HSE12s run on CuAl5 in C2/m finished: average volume per atom = 15.6 A^3/atom